DFT results

We ran r2SCAN+rVV10 on NiCu3 (001) in Pmmn (17.2 Å film) and found that its γ_surf is 2.05 J m-2.